Calculated properties

Within SevenNet-l3i5 (machine-learned potential), SrYAl3Ga (R3m, no. 160) is found to have a K0 of 64 GPa.
Within hybrid DFT (HSE06), Cd5ZnSeS3Te2 (Cm) is found to have a calculated density of 5.204 g/cm^3, a mean nearest-neighbour distance of 2.548 Å, a lattice parameter a of 15.87 Å, a lattice parameter b of 4.304 Å, a lattice constant c of 10.24 Å and an angle between the a and c axes of the conventional cell of 105.1 °.
Within r²SCAN+SOC, H4PbNCl3 (R3, no. 146) (+3.38% shear strain between [1-100] and [0001]) is found to have a calculated minimum direct band gap of 2.213 eV.
ScNiRhSi2 (I-4m2, no. 119) was studied in SevenNet-l3i5 (machine-learned potential) (remark: without LO-TO splitting), where its highest phonon wavenumber at q = 0 (without LO–TO splitting) equals 476 1/cm.
Within DFT (PBEsol), PdCo8 (I4/mmm, no. 139) (+3% biaxial strain in the (001) plane, other dimensions held) is found to have a lowest optical-branch frequency at the BZ center (negative for an imaginary mode) of 125.3 1/cm.
Li2H4O2BrI (Pmm2) (-1% uniaxial strain along [001]) was studied in SevenNet-0+D3(BJ) (machine-learned potential), where its cell volume per atom equals 13 Å³ per atom.
FePt2Ni (P4/mmm, no. 123) (-1.5% uniaxial strain along [001]) was studied in hybrid DFT (HSE06), where its magnetic moment equals 1.4 μB/atom.
Within DFT (LDA), Ta8In (I4/mmm, no. 139) is found to have a N(E) within ~0.2 eV of EF of 0.991 states/eV per atom.
Within hybrid DFT (HSE06), calcium zirconium oxide (R3c, no. 161) is found to have a calculated minimum direct band gap of 6.229 eV.
Within DFT (r2SCAN), ordered In0.5Ga0.5P0.25As0.75 (R3m, no. 160) is found to have a cell volume per atom of 25 Å³ per atom.
Within DFT (PBEsol), CdZn2Se2S (Cc) is found to have a cell volume per atom of 23 Å³ per atom.
hexagonal ZrO (P-62m) (+1.6% uniaxial strain along [1-100]) was studied in optPBE-vdW (remark: without LO-TO splitting), where its highest phonon wavenumber at q = 0 (without LO–TO splitting) equals 500 1/cm.
W2CoRh (Pmm2, no. 25) was studied in hybrid DFT (HSE06), where its N(E) within ~0.2 eV of EF equals 0.615 states/eV per atom and its avg. Fermi velocity vF equals 5.398 10⁵ m/s.
Within DFT (r2SCAN), BaCrNiAs2 (I-4m2, no. 119) (at 16 GPa) is found to have a lowest optical-branch frequency at the BZ center (negative for an imaginary mode) of 124.9 1/cm.
SnGe3RuP4 (P1, no. 1) was studied in DFT (PBEsol), where its directionally averaged hole effective mass (harmonic mean) equals 1.167 m_0, its Voigt–Reuss–Hill shear modulus equals 68.01 GPa, its Hill Young's modulus EH equals 168.0 GPa, its maximum phonon frequency at Γ (simulation cell) equals 395.0 1/cm, its E_mix (ref. Ge4RuP4 and Sn4RuP4, both P1) equals 29.44 meV/atom and its Hill-averaged Poisson ratio equals 0.235.
Within hybrid DFT (HSE06), MgNb2Ni3 (P4/mmm, no. 123) (+1.6% biaxial strain in the (001) plane, other dimensions held) is found to have a lowest optical-branch frequency at the BZ center (negative for an imaginary mode) of 89.88 1/cm.